DFT results

Formula	Case	Method	Remark	Desorption energy of the gaseous product [eV]
α-cristobalite SiO2(101) with 4.9 single silanols per nm²	reaction O-Hf(NEtMe)3* + HCOOH → O-Hf(NEtMe)2(O2CH)* + HNEtMe (co-reactant's ligand exchange; following O-H* + Hf(NEtMe)4 → O-Hf(NEtMe)3* + HNEtMe; the grafted Hf is bonded to one O and one OH of the surface), 1.63 nm² cell	RPBE//r2SCAN+rVV10	not checked against measurements; includes a rearrangement after desorption; other bonds change too	-1.06